Calculated properties

| compound | symmetry | method | average distance from the Se site to its first coordination shell [Å] |
|---|---|---|---|
| BiSbSe3 | Cc | DFT-PBE | 2.862 |
| monoclinic InGaAl2Se6 | Cm | DFT (LDA) | 2.452 |